TbNi9Si4 (terbium nickel silicide) (I4/mcm, No. 140)
functional: PBE
formation energy from the elements: -0.59 eV per atom